DFT results

a Si dangling bond (backed by three Si) near the interface of Si2N2O on Si(001) (1.0 Å into the Si from interface 2, total charge 0, reaction: Si-H + HF → Si-F + H2) was studied in HISS + transition-state theory with a kT/h prefactor (remark: one path at one site in one model; the bonds that change differ from those named; not checked against measurements), where its log10 of the zero-point-corrected forward rate per second (at 125 °C) equals -7.7, its log10 of the zero-point-corrected forward rate per second (at 400 °C) equals 1.0, its log10 of the zero-point-corrected reverse rate per second (at 125 °C) equals -15.3 and its log10 of the zero-point-corrected reverse rate per second (at 400 °C) equals -3.6. a Si dangling bond (backed by three C) near the interface of SiO2 on 4H-SiC(11-20) (0.8 Å into the 4H-SiC from interface 1, total charge 0, reaction: Si• + H2 → Si-H + H) was studied in r2SCAN + transition-state theory with a kT/h prefactor (remark: one path at one site in one model; the same calculation in HSE06 missed its lab check), where its log10 of the zero-point-corrected forward rate per second (at 125 °C) equals 5.9 and its log10 of the zero-point-corrected forward rate per second (at 400 °C) equals 9.0. Within HSE06 + transition-state theory with a kT/h prefactor, a Si dangling bond (backed by three O) near the interface of SiO2 on Si(110) (4.3 Å into the amorphous SiO2 from interface 2, total charge 0, reaction: Si• + HF → Si-F + H) (remark: one path at one site in one model; the released atom ends up bonded, not free; may include a change elsewhere in the stack; the reactants have a lower arrangement; not checked against measurements) is found to have a log10 of the zero-point-corrected forward rate per second (at 125 °C) of 8.6 and a log10 of the zero-point-corrected forward rate per second (at 400 °C) of 10.6. Within HSE06 + transition-state theory with a kT/h prefactor, intact Al–O bond near the amorphous Al2O3/amorphous In3GaZn2O8 interface (2.8 Å into the amorphous Al2O3 from interface 2, total charge 0, reaction: Al-O + H2 → Al-H + H-O) (remark: one path at one site in one model; not checked against measurements) is found to have a log10 of the zero-point-corrected forward rate per second (at 125 °C) of 5.4 and a log10 of the zero-point-corrected forward rate per second (at 400 °C) of 8.7. a regular Ga-O bond near the interface of amorphous SiO2 on β-Ga2O3(010) (1.5 Å into the β-Ga2O3 from interface 1, total charge 0, reaction: Ga-O + H2 → Ga-H + H-O) was studied in HISS + transition-state theory with a kT/h prefactor (remark: one path at one site in one model; not checked against measurements), where its log10 of the zero-point-corrected forward rate per second (at 125 °C) equals -4.3, its log10 of the zero-point-corrected forward rate per second (at 400 °C) equals 3.0, its log10 of the zero-point-corrected reverse rate per second (at 125 °C) equals 4.7 and its log10 of the zero-point-corrected reverse rate per second (at 400 °C) equals 8.3. intact Hf–O bond near the amorphous HfO2/amorphous SiO2 interface (2.1 Å into the amorphous HfO2 from interface 1, total charge 0, reaction: Hf-O + H2 → Hf-H + H-O) was studied in RPBE + transition-state theory with a kT/h prefactor (remark: one path at one site in one model; not checked against measurements), where its log10 of the zero-point-corrected forward rate per second (at 125 °C) equals -11.1, its log10 of the zero-point-corrected forward rate per second (at 400 °C) equals -1.0, its log10 of the zero-point-corrected reverse rate per second (at 125 °C) equals 10.8 and its log10 of the zero-point-corrected reverse rate per second (at 400 °C) equals 11.9. Within r2SCAN+rVV10 + transition-state theory with a kT/h prefactor, missing O atom near the interface of amorphous SiO2 with amorphous InGaZnO4 (5.9 Å into the amorphous SiO2 from interface 2, total charge 0, reaction: Si-Si + H2O → Si-OH + H-Si) (remark: one path at one site in one model; not checked against measurements) is found to have a log10 of the zero-point-corrected forward rate per second (at 125 °C) of -8.8, a log10 of the zero-point-corrected forward rate per second (at 400 °C) of 0.3, a log10 of the zero-point-corrected reverse rate per second (at 125 °C) of -9.5 and a log10 of the zero-point-corrected reverse rate per second (at 400 °C) of -0.1. a Si dangling-bond defect (nearest neighbors: two O, one Si) near the Si0.75Ge0.25(110)/SiO2 interface with the Si0.75Ge0.25 epitaxially strained to Si (1.4 Å into the amorphous SiO2 from interface 1, total charge 0, reaction: Si• + HF → Si-F + H) was studied in r2SCAN + transition-state theory with a kT/h prefactor (remark: one path at one site in one model; not checked against measurements), where its log10 of the zero-point-corrected forward rate per second (at 125 °C) equals 4.4, its log10 of the zero-point-corrected forward rate per second (at 400 °C) equals 8.1, its log10 of the zero-point-corrected reverse rate per second (at 125 °C) equals -10.2 and its log10 of the zero-point-corrected reverse rate per second (at 400 °C) equals -0.5.